α-cristobalite SiO2(101) with 4.9 single silanols per nm², band of the antisymmetric Si-C stretch of CH3 bonded to Si (mixed with the rock of CH3 bonded to Si; one mode per cell) at the reacting site before the step O-SiMe3* + GaMe3 → O-GaMe2* + SiMe4 (earlier: SiMe3(NMe2) binds at O-H and loses NMe2 as HNMe2), 1.6 nm² cell; rev-vdW-DF2 (remark: not checked against measurements; less sure, as it couples to atoms that were held); per-cell infrared absorption intensity for light polarized normal to the surface 0.1 km/mol